Simulation summary

Q: What does LAK on r2SCAN geometries give for an In atom (bonded to 6 O; 3.19 Å from the defect) at an O vacancy holding one H (charge -1; as H on metal; the missing O was bonded to 2 Ga and 1 Zn; nearest metals Zn at 1.4 Å, Ga at 1.4 Å, Ga at 2.0 Å, Zn at 3.4 Å and Zn at 3.7 Å) in amorphous phase of InGaZnO$_{4}$ (3 K/ps quench) (remark: such values missed their lab check, which had only other elements; a learned potential made the glass; it may ionize in a larger cell; metals trap two of the electrons, and in HSE06 such forms are almost never as stable as charge +1)?
A: The C_Q(¹¹⁵In) is -125 MHz.

Task: estimate the LAK on r2SCAN geometries result for an In atom (bonded to 5 O; 3.68 Å from the defect) at interstitial H (charge -1; as H on metal; nearest metals In at 1.8 Å, In at 2.0 Å, Ga at 3.2 Å, In at 3.3 Å and Zn at 3.5 Å) in non-crystalline In–Ga–Zn oxide with [In]:[Ga]:[Zn] = 10:1:1 (remark: such values missed their lab check, which had only other elements; a learned potential made the glass; usually not the lowest form at this charge).
Answer: C_Q(¹¹⁵In) -161 MHz

Q: What does LAK on r2SCAN geometries give for an In atom (bonded to 5 O and 1 H; to 6 O without the defect; 2.32 Å from the defect) at an O vacancy holding one H (charge -1; as H on metal; the missing O was bonded to 3 In and 1 Ga; nearest metals Ga at 1.7 Å, In at 2.4 Å, In at 2.6 Å, In at 2.9 Å and In at 3.4 Å) in amorphous In-Ga-Zn oxide (In:Ga:Zn = 3:1:1) (remark: such values missed their lab check, which had only other elements; a learned potential made the glass; it may ionize in a larger cell; metals trap two of the electrons, and in HSE06 such forms are almost never as stable as charge +1; includes a lasting rearrangement of the glass)?
A: The C_Q(¹¹⁵In) is -241 MHz.

Q: What does LAK on r2SCAN geometries give for an In atom (with a share of the trapped electrons; neighbours O at 2.16, 2.27, 2.35 and 2.45 Å; nearest metal In at 2.91 Å; 2.9 Å from the defect) at interstitial H (charge -1; as a hydroxyl; nearest metals Zn at 2.4 Å, Ga at 2.9 Å, In at 2.9 Å, In at 2.9 Å and In at 3.0 Å) in non-crystalline In–Ga–Zn oxide with [In]:[Ga]:[Zn] = 2:1:1 (remark: such values missed their lab check, which had only other elements; a learned potential made the glass; it may ionize in a larger cell; metals trap two of the electrons, and in HSE06 such forms are almost never as stable as charge +1)?
A: The C_Q(¹¹⁵In) is -307 MHz and the asymmetry parameter η of the electric field gradient tensor is 0.33.

Q: What does LAK on r2SCAN geometries give for an In atom (bonded to 5 O; 3.33 Å from the defect) at interstitial H (charge -1; as H on metal; nearest metals In at 1.8 Å, In at 1.9 Å, In at 3.2 Å, In at 3.3 Å and In at 3.4 Å) in a-In$_{2}$O$_{3}$ (remark: such values missed their lab check, which had only other elements; a learned potential made the glass; usually not the lowest form at this charge; includes a lasting rearrangement of the glass; the sign means little, as η is near 1)?
A: The C_Q(¹¹⁵In) is 88 MHz.

Task: estimate the LAK on r2SCAN geometries result for an In atom (bonded to 4 O at 2.05 to 2.20 Å) in non-crystalline In–Ga–Zn oxide with [In]:[Ga]:[Zn] = 2:2:1 (pristine, quenched model 7) (remark: such values missed their lab check, which had only other elements; a learned potential made the glass).
Answer: C_Q(¹¹⁵In) 297 MHz

Task: estimate the r2SCAN result for an In atom (bonded to 6 O at 2.09 to 2.55 Å) in amorphous In-Ga-Zn oxide (In:Ga:Zn = 3:1:2) (defect-free, quenched sample 4) (remark: such values missed their lab check, which had only other elements; a learned potential made the glass).
Answer: C_Q(¹¹⁵In) 205 MHz and asymmetry parameter η of the electric field gradient tensor 0.70

Q: What does HSE06 on r2SCAN geometries give for an In atom (bonded to 5 O at 2.01 to 2.33 Å) in non-crystalline In–Ga–Zn oxide with [In]:[Ga]:[Zn] = 4:2:3 (pristine, quenched model 1) (remark: such values missed their lab check, which had only other elements; a learned potential made the glass; the sign means little, as η is near 1)?
A: The C_Q(¹¹⁵In) is -287 MHz.

Q: What does LAK on r2SCAN geometries give for an In atom (bonded to 4 O; 2.72 Å from the defect) at interstitial H (charge +1; as a hydroxyl; nearest metals In at 2.6 Å, In at 2.6 Å, In at 2.7 Å, In at 3.2 Å and In at 3.5 Å) in non-crystalline In–Ga–Zn oxide with [In]:[Ga]:[Zn] = 4:1:1 (remark: such values missed their lab check, which had only other elements; a learned potential made the glass; the structure isn't a minimum in HSE06)?
A: The C_Q(¹¹⁵In) is 215 MHz.

Task: estimate the HSE06 on r2SCAN geometries result for an In atom (bonded to 5 O at 2.05 to 2.23 Å) in non-crystalline In–Ga–Zn oxide with [In]:[Ga]:[Zn] = 5:1:3 (pristine, quenched model 3) (remark: such values missed their lab check, which had only other elements; a learned potential made the glass).
Answer: C_Q(¹¹⁵In) -173 MHz

Task: estimate the HSE06 on r2SCAN geometries result for an In atom (bonded to 5 O; 3.95 Å from the defect) at interstitial H (charge -1; as a hydroxyl; nearest metals Ga at 2.5 Å, Ga at 2.6 Å, Zn at 2.6 Å, In at 2.8 Å and Ga at 2.8 Å) in non-crystalline In–Ga–Zn oxide with [In]:[Ga]:[Zn] = 1:2:1 (remark: such values missed their lab check, which had only other elements; a learned potential made the glass; it may ionize in a larger cell; metals trap two of the electrons, and in HSE06 such forms are almost never as stable as charge +1).
Answer: C_Q(¹¹⁵In) -331 MHz

Q: What does HSE06 on r2SCAN geometries give for an In atom (bonded to 5 O at 2.02 to 2.34 Å) in amorphous In-Ga oxide (In:Ga = 3:1) (defect-free, quenched sample 2) (remark: such values missed their lab check, which had only other elements; a learned potential made the glass)?
A: The C_Q(¹¹⁵In) is 381 MHz.